Computed values

When the Ag_Zn-S_O associate in wurtzite OZn [P6_3mc] (charge 0, spin 1/2, about C3v symmetry, nucleus: Ag with 3 O at 2.19 to 2.21 Å and 1 S at 2.32 Å, part of the defect and with the most spin) is calculated with HSE06 hybrid DFT (remark: transition-metal guests' couplings missed their lab check; the orbital term is left out, and may be large), the ¹⁰⁷Ag A-tensor principal component (smallest in magnitude) is 30.7 MHz, the middle principal value of A(¹⁰⁷Ag) by magnitude is 118 MHz, the ¹⁰⁷Ag HFC tensor eigenvalue with the largest absolute value is 118 MHz and the core-polarisation contribution to the isotropic ¹⁰⁷Ag hyperfine constant is 13.8 MHz.